First-principles data

formula  case  theory  remark  doping reaction energy (reactant: rock-salt SrO, by-product: monoclinic HfO₂) [eV per Sr]
m-Hf₀.₅Zr₀.₅O₂ (001) slab in vacuum (P21/c, 6 cation layers)  Hf and Zr alternating by plane, 2×1 in-plane cell, bare surfaces, substitutional Sr on Hf (1) and O vacancies (1) per 53 Å² cell, dopants in the middle of the film  PBEsol on r2SCAN+rVV10 geometries  not checked against measurements  1.044